Calculated properties

P-3m1 Ta2C (01-11)/C2/c Nb2O5 (100) interface by r2SCAN+rVV10 => shortest interatomic distance across the interface 1.97 angstrom, interfacial dipole shift -0.939 eV